DFT results

PET-OMAD-S (machine-learned potential) gives ordered Cd$_{0.75}$Zn$_{0.25}$Se (P$\bar{4}$3m) an atomic volume of 27 Å^3/atom.
SevenNet-l3i5 (machine-learned potential) gives AlInO$_{3}$ (R3c) an atomic volume of 11 Å^3/atom.
r2SCAN gives LiCo6P4 (P-6m2) an atomic volume of 11 Å^3/atom.
PBEsol gives HfN$_{4}$Si$_{2}$ (R3m) an atomic volume of 10 Å^3/atom.